{"formula": "baddeleyite-type hafnium oxide", "case": "Lu–C complex (Lu_Hf–C_O), charge 0, spin 1/2, on the O site with 3 Hf at a mean 2.08 Å, about C1 symmetry, nucleus: Hf with 7 O at 2.05 to 2.22 Å, 3.07 Å from the atom with the most spin", "xc": "DD-PBE0 on HSE06 geometries", "remark": "the isotropic part lacks core polarization", "A_iso(¹⁷⁷Hf) [MHz]": 11.0, "axial part (A∥ − A_iso)/2 of the ¹⁷⁷Hf hyperfine tensor [MHz]": 0.86}